Simulation summary

- hydrogenated amorphous silicon, with 10% H (modelled as H12Si108), reaction Si-H + HF → Si-F + H2 of one molecule with one Si-H bond, at one 1.49 Å bond picked for a low transition state, with the attacked Si bonded to H at 1.49, H at 1.49, Si at 2.30 and Si at 2.30 Å, and the leaving H to Si at 1.49 Å, the 2nd of 2 such: r2SCAN+rVV10 (remark: not checked against measurements; a learned potential made the glass; some cells of the glass have a lower form) E(pre-reaction complex) − E(empty glass) − E(free molecule) -0.41 eV
- dimerized Si0.5Ge0.5(100)-(2×1) with all dimer atoms singly capped by hydrogen, etch step (*Ge)(*GeH)(*Si)Si(OH) + H2O(g) + H2O(g) → (*GeH)(*Si)Si(OH)2 + *GeH + H2O(g) (H2O breaking the Si-Ge back bond, with a second H2O as the proton's relay), reacting Si initially bonded to O (1.66 Å), Si (2.36 Å), Ge (2.40 Å) and Ge (2.47 Å), breaking the 2.40 Å bond, cell area 1.22 nm²: rev-vdW-DF2//r2SCAN+rVV10 (remark: not checked against measurements; one random arrangement of the alloy) E(slab with both reactants co-adsorbed) − E(slab) − ΣE(isolated molecules) -0.90 eV, reaction energy from separated reactants to separated products -0.09 eV, overall reaction energy at the best site identified (reactants and products both separated) -0.14 eV, reaction energy from separated reactants to adsorbed products -0.47 eV, energy required to desorb the volatile reaction product 0.37 eV
- first transition state in the aqueous cleavage of the Si-N bond of Si(NH2)3-N(SiH3)2 (a cluster model of silicon nitride) by acid hydrolysis with H3O⁺, 3 further explicit waters, etchant at 1 mol/L, associative path; at this point: Si-O forms: ωB97M-V/SMD//B3LYP-D4 WBI(Si–N_leaving) 0.77, IAO charge on the central Si atom 1.74 e, leaving-nitrogen IAO charge -1.32 e, Wiberg bond index (WBI) for the incipient Si–O bond 0.10
- decomposition of adsorbed Al(N(CH3)2)Br2 to adsorbed AlBr2 and N(CH3)2 on aluminum-terminated Al3Ti(110): optB88-vdW//rev-vdW-DF2 (remark: the same calculation in rev-vdW-DF2 missed its lab check) reaction barrier measured from the adsorbed reactant 0.90 eV, apparent activation barrier, referenced to the gas-phase reactant -1.67 eV